Computed values

When Al3BN2P2 (space group P3m1) is calculated with AM05, the V/N is 13 A^3/atom.
When BaLaAu2Sn2 (space group P-3m1) is calculated with PBEsol (remark: without LO-TO splitting), the maximum zone-center phonon frequency (no LO-TO splitting) is 156 cm^-1.